Q: What does DFT-PBEsol give for wurtzite InSb(11-20) surface (9.2 Å thick)?
A: The specific surface energy is 0.38 J/m2.

Q: What does vdW-DF2 give for the (100) surface of SrAg2Sn2 (I4/mmm) (9.2 Å film)?
A: The specific surface energy is 0.57 J/m2.

Task: estimate the PET-MAD-S 1.6 (machine-learned potential) result for TiW(0 0 1) surface (P2<sub>1</sub>/m, #11) (10.3 Å thick).
Answer: specific surface energy 2.71 J/m2

Task: estimate the PET-OMat-S (machine-learned potential) result for the (10-10) surface of PdCo2 (P63/mmc) (10.9 Å film).
Answer: specific surface energy 1.91 J/m2

Task: estimate the WC result for Mg<sub>2</sub>SnS<sub>3</sub>(10-10) surface (P-3m1, #164) (6.6 Å thick) (remark: doubtful: it includes the strain energy of another functional's geometry).
Answer: specific surface energy 0.72 J/m2

Task: estimate the PBE+D3(BJ) result for the (11-20) surface of CdZn3S4 (P3m1) (3.9 Å film) (remark: doubtful: it includes the strain energy of another functional's geometry).
Answer: specific surface energy 0.59 J/m2

Q: What does DFT-PBE give for FeNiGe<sub>2</sub>(0 1 0) surface (Pmn2<sub>1</sub>, #31) (10.9 Å thick) (remark: doubtful: it includes the strain energy of another functional's geometry)?
A: The specific surface energy is 2.14 J/m2.

Q: What does MACE-MPA-0 (machine-learned potential) give for YInTeSe(11-20) surface (R3m, #160) (4.2 Å thick)?
A: The specific surface energy is 0.35 J/m2.

Task: estimate the DFT-PBE result for Al<sub>3</sub>PAs<sub>2</sub>(11-20) surface (P3m1, #156) (6.0 Å thick).
Answer: specific surface energy 0.80 J/m2

Q: What does rev-vdW-DF2 give for PdAu(1 1 0) surface (Pm-3m, #221) (11.4 Å thick) (remark: doubtful: it includes the strain energy of another functional's geometry)?
A: The specific surface energy is 1.48 J/m2.

Task: estimate the DFT-PBEsol result for the (11-20) surface of In2GaAl2P5 (R3m) (8.0 Å film).
Answer: specific surface energy 0.77 J/m2

Task: estimate the DFT-PBEsol result for PbFCl-type SrFBr(1 0 0) surface (8.4 Å thick).
Answer: specific surface energy 0.46 J/m2